Computed values

InGaZnO4 in the amorphous phase, In atom (with a share of the trapped electrons; neighbours O at 2.16, 2.18, 2.43 and 2.59 Å; nearest metal Ga at 2.75 Å; 1.73 Å from the defect) at an O vacancy holding one H (charge -1; as H on metal; the missing O was bonded to 1 In, 1 Ga and 1 Zn; nearest metals Ga at 1.4 Å, In at 1.7 Å, Zn at 2.2 Å, Zn at 3.3 Å and In at 3.5 Å)
functional: r2SCAN ΔSCF
remark: not checked against measurements; a learned potential made the glass; metals trap two of the electrons, and in HSE06 such forms are almost never as stable as charge +1; without the cell's charged background, about 0.2 eV higher per unit of positive charge
In 3d core-level binding energy shift relative to the In average in the defect-free film: -0.12 eV

In-Ga-Zn oxide (amorphous, 4:1:1 metal atomic ratio), In atom (with a share of the trapped electrons; neighbours O at 2.13, 2.14, 2.18 and 2.49 Å; nearest metal In at 2.82 Å; 5.17 Å from the defect) at interstitial H (charge -1; as a hydroxyl; nearest metals In at 2.4 Å, Zn at 2.5 Å, In at 2.5 Å, In at 2.8 Å and In at 2.9 Å)
functional: LAK ΔSCF on r2SCAN geometries
remark: not checked against measurements; a learned potential made the glass; metals trap two of the electrons, and in HSE06 such forms are almost never as stable as charge +1; includes a lasting rearrangement of the glass; without the cell's charged background, about 0.2 eV higher per unit of positive charge
In 3d core-level binding energy shift relative to the In average in the defect-free film: -0.37 eV

amorphous In-Zn-O with In:Zn = 1:3, In atom (with a share of the trapped electrons; neighbours O at 2.10, 2.10, 2.11 and 2.11 Å; nearest metal Zn at 2.95 Å; 2.48 Å from the defect) at an O vacancy (charge 0; the missing O was bonded to 2 In and 2 Zn; nearest metals In at 1.7 Å, Zn at 2.3 Å, In at 2.5 Å, Zn at 2.6 Å and Zn at 3.1 Å)
functional: r2SCAN ΔSCF
remark: not checked against measurements; a learned potential made the glass; it may ionize in a larger cell; includes a lasting rearrangement of the glass
In 3d core-level binding energy shift relative to the In average in the defect-free film: 0.09 eV